First-principles data

beta-Ga<sub>2</sub>O<sub>3</sub> (010) (clean surface), Mo atom (bonded to 6 C, and to Ga of the surface) of intact adsorbed Mo(CO)6, coverage 0.73 per nm² by r²SCAN+rVV10 (remark: the surface is metastable, as it has a lower form) → minimum Mo–C bond length 1.98 Å, length of the longest molybdenum–carbon bond 2.25 Å, d(Mo–Ga_surf) 2.73 Å, height above the topmost non-hydrogen atom of the adsorbate-free surface 2.7 Å